Calculated properties

crystal	space group	theory	mobility of holes at 900 K by AMSET [cm²/(V s)]	peak power factor with holes at 900 K by AMSET [μW/(cm K²)]	Seebeck coefficient with 10¹⁹ holes per cm³ at 900 K by AMSET [μV/K]	peak figure of merit with holes at 900 K for an assumed lattice	mobility of holes at 900 K by AMSET along the second-best axis [cm²/(V s)]	rate at which polar phonons scatter holes in the pure crystal at 900 K [per ps]
CdMg₂SeS₂	Cmc2₁	AMSET without the carriers' screening of phonons (r²SCAN's bands fitted to HSE06's, with spin-orbit coupling)	1	2.9	573	0.23	1	627.8